Computed values

crystal, system, theory, remark, "shortest Ti-Si distance (adsorbate Ti, surface Si) [angstrom]", maximum Ti–C bond distance in the adsorbate [angstrom], length of the longest C-C bond within the adsorbed species [angstrom]
Ti(C6H6)2 adsorbed on the Si-terminated C54-TiSi2(111) surface precovered with 15.4 Si atoms/nm², surface cell area 1.82 nm², rev-vdW-DF2, the surface itself rearranges; the layer is metastable, 2.67, 2.40, 1.43